DFT results

According to perturbation theory (r2SCAN), cubic Cu₃Sb₄Sc₃ (I4̄3d) (temperature: 300, bands: hse06, carriers: holes, doping: 19) has an AMSET input high-frequency relative permittivity of 29.5.